compound  space group  system  functional  result
Mo3Mn2C  I4/mmm  -  r2SCAN+DMFT at 600 K with a fixed double counting, paramagnetic  DMFT bandgap E_g in the PM phase 0.0 eV; DMFT instantaneous local magnetic moment 2.55 Bohr magnetons; local magnetic moment at long times in dynamical mean-field theory 1.61 Bohr magnetons
δ-NiIn  -  -  DFT-r2SCAN  calculated E_gap 0.0 eV
CoBTe3  C2/m  -  r2SCAN+rVV10  net spin moment 0.1 μ_B/atom
B3O3N  R32  -  DFT-r2SCAN  shear modulus G 69 GPa; Young's modulus 169 GPa
Lu2Ni9Al  Cmmm  (001) surface plane  DFT-r2SCAN  surface energy 2.2 J m⁻²
ScAl4Bi4  P4/mmm  -  r2SCAN+rVV10  mass per unit volume 7.22 g cm⁻³; E_compound − E_competing phases 273 meV/atom; cohesive energy 3.21 eV/atom; electronic DOS g(E_F) 0.43 per eV per atom
RhPtZn2  Fm-3m  -  DFT-r2SCAN  volume per atom 14 A^3/atom
NaMn4N4  I4/m  -  DFT-r2SCAN  net spin moment 0.0 μ_B/atom
BeAlVO4  Pnma  -  r2SCAN+U  mass per unit volume 4.05 g cm⁻³; E_compound − E_competing phases -4 meV/atom
Zr5Os2B8  Immm  -  DFT-r2SCAN  calculated E_gap 0.0 eV
Nb2Mn  I4/mcm  -  DFT-r2SCAN  shear modulus G 47 GPa; Young's modulus 128 GPa
Zr4MnRuO  F-43m  double counting: fixed, bands: r2scan, kelvin: 600  r2SCAN+DMFT at 600 K with a fixed double counting, paramagnetic  DMFT bandgap E_g in the PM phase 0.0 eV; mass renormalisation factor within DMFT 1.38; DMFT-calculated electronic heat capacity coefficient per f.u. 12.2 mJ/(mol K²); local magnetic moment at long times in dynamical mean-field theory 0.89 Bohr magnetons; DMFT instantaneous local magnetic moment 2.36 Bohr magnetons
Mg2CoSe3  Imm2  -  r2SCAN+rVV10  calculated smallest direct gap 0.85 eV
Ba3NbO6  P1  -  DFT-r2SCAN  shear modulus G 29 GPa; Young's modulus 78 GPa
BaTi3O7  R-3m  -  r2SCAN+U  enthalpy of formation -3.3 eV/atom
Fe2PdS4  P-1  -  r2SCAN+rVV10  enthalpy of formation -0.4 eV/atom
InSbSiSe5  P-1  -  r2SCAN+rVV10  mass per unit volume 4.91 g cm⁻³; E_compound − E_competing phases 18 meV/atom; cohesive energy 3.45 eV/atom
Sr4Sb2O9  P21/c  -  DFT-r2SCAN  E_compound − E_competing phases 28 meV/atom
Fe5Co3Al20  Amm2  double counting: fixed, bands: pbesol, kelvin: 600  PBEsol+DMFT at 600 K with a fixed double counting, paramagnetic  DMFT bandgap E_g in the PM phase 0.0 eV; mass renormalisation factor within DMFT 1.54; DMFT-calculated electronic heat capacity coefficient per f.u. 75.5 mJ/(mol K²); max. long-lived local moment m_z (DMFT, PM phase) 0.62 Bohr magnetons; maximum instantaneous local moment along a single axis (DMFT) 1.78 Bohr magnetons
Mn5Co2Al  Pmn21  (010) surface plane  DFT-r2SCAN  surface energy 1.9 J m⁻²
TaBO4  I41/a  -  DFT-HSE06  net spin moment 0.0 μ_B/atom
Cs3(CN)2Cl  P-3m1  -  diffusion Monte Carlo on cohesion (with LDA's fixed nodes, against r2SCAN)  ΔE_coh (DMC − DFT) 0.07 eV/atom
SrW5Ge3  Cmcm  -  DFT-r2SCAN  enthalpy of formation 0.1 eV/atom
Sc3Ni5Cu7Cd3  P3m1  -  DFT-r2SCAN  net spin moment 0.0 μ_B/atom